We ran r2SCAN on Zn₂SnO₄ (P₄₁₂₂), with 12.5% of Zn replaced by In (3.1 × 10^21 cm^-3) (neutral impurity under periodic boundary conditions, site surrounded by 4 O, site-symmetry group 2, cell held at the undoped r2SCAN lattice, without spin-orbit coupling) (remark: the same calculation in HSE06 missed its lab check; another form is close in energy, and other methods may prefer it) and found that its optical (conductivity) effective mass of electrons is 0.586 m_e and its plasma energy E_p without background dielectric screening is 2.70 eV.

We ran LAK on r2SCAN geometries on cubic ZnS (F-43m) doped with Br on 3.12% of the S sites (8.0×10²⁰ cm⁻³) (periodic charge-neutral doping, pristine r2SCAN lattice constants, SOC not included) (remark: the same calculation in HSE06 missed its lab check; the sampled k-points may miss some valleys) and found that its optical (conductivity) effective mass of electrons is 0.468 m_e and its plasma energy E_p without background dielectric screening is 1.53 eV.

When Al-doped wurtzite CdS (P6₃mc) with 6.25% of the Cd sites replaced by Al (1.2×10²¹ cm⁻³) (ordered neutral dopants, r2SCAN+rVV10 lattice parameters of the pristine host, spin-orbit coupling neglected) is calculated with LAK on r2SCAN geometries (remark: the same calculation in HSE06 missed its lab check), the optical (conductivity) effective mass of electrons is 0.521 m_e and the plasma energy E_p without background dielectric screening is 1.82 eV.

When carbon-doped BP (F-43m) with a dopant concentration of 6.7×10²⁰ atoms/cm³ (1.56% of the boron replaced) (periodic charge-neutral doping, pristine r2SCAN lattice constants, SOC not included) is calculated with TASK on r2SCAN geometries (remark: the same calculation in HSE06 missed its lab check; the mass is rough, as the band is strongly mixed), the optical (conductivity) effective mass of electrons is 0.352 m_e and the plasma energy E_p without background dielectric screening is 1.62 eV.

We ran HSE06 on r2SCAN+rVV10 geometries on 2H-WSe2 (P63/mmc) with Br on 6.25% of the Se sites (2.0×10²¹ cm⁻³) (bulk layered crystal, periodic array of neutral dopants, at the undoped r2SCAN+rVV10 lattice, no spin-orbit coupling) (remark: this method missed its lab check; the band is ill-defined at some k-points; the mass is rough, as the band is strongly mixed; the sampled k-points may miss some valleys) and found that its optical (conductivity) effective mass of electrons is 0.683 m_e and its plasma energy E_p without background dielectric screening is 2.02 eV.

When crystalline InGaZnO₄ (R3m) at a substitutional P doping level of 1.4×10²¹/cm³ (Zn-site fraction 11.1%) (gallium and zinc occupying different crystal layers, neutral dopant superlattice, r2SCAN cell parameters of the undoped host, site symmetry m (C_s), SOC excluded) is calculated with TASK on r2SCAN geometries (remark: the same calculation in HSE06 missed its lab check; the host is distorted throughout the cell; another form is close in energy, and other methods may prefer it), the optical (conductivity) effective mass of electrons is 0.518 m_e and the plasma energy E_p without background dielectric screening is 1.90 eV.

We ran HSE06 on r2SCAN geometries on the F-43m phase of BP with C-for-B substitution at 6.25% of the B positions (doping level 2.7×10²¹ cm⁻³) (periodic charge-neutral doping, pristine r2SCAN lattice constants, SOC not included) (remark: this method missed its lab check) and found that its optical (conductivity) effective mass of electrons is 0.434 m_e and its plasma energy E_p without background dielectric screening is 2.92 eV.

We ran HSE06 on r2SCAN geometries on S-doped cubic BN (F-43m) with 6.25% of the N sites substituted (5.3×10²¹ cm⁻³) (periodic charge-neutral doping, pristine r2SCAN lattice constants, SOC not included) (remark: this method missed its lab check) and found that its optical (conductivity) effective mass of electrons is 0.478 m_e and its plasma energy E_p without background dielectric screening is 3.92 eV.